DFT results

According to r²SCAN + spin-orbit coupling, C<sub>18</sub>H<sub>13</sub>ClN<sub>2</sub>O<sub>2</sub> (P-1) has a spin splitting of the valence band of 0.00 meV, a coefficient α of the SOC-induced valence-band spin splitting of 0.00 eV Å, a spin-orbit-induced spin splitting in the conduction band of 0.00 meV and a linear spin-splitting coefficient of the conduction band of 0.00 eV Å.

At the r2SCAN level, Sc<sub>8</sub>Ru<sub>2</sub>Pt (Imm2) shows an average Bader volume of Sc of 13.1 Å³, an average Bader volume of Ru of 39.4 Å³ and an average Bader volume of Pt of 38.8 Å³.

According to r2SCAN, Au3In2Sn (Immm) has a R(450 nm) of 85 %, a R(550 nm) of 84 %, a R(633 nm) of 83 % and a R(650 nm) of 82 %.

According to r2SCAN, Y<sub>2</sub>CoAs (Amm2) has a 4d orbital population per Y atom (occupied states) of 2.1, an occupied Y 4d band centre relative to E<sub>F</sub> of -2.16 eV, a 3d orbital population per Co atom (occupied states) of 7.8, an occupied Co 3d band centre relative to E<sub>F</sub> of -2.01 eV, a 4s orbital population per As atom (occupied states) of 1.5 and an occupied As 4s band centre relative to E<sub>F</sub> of -11.46 eV.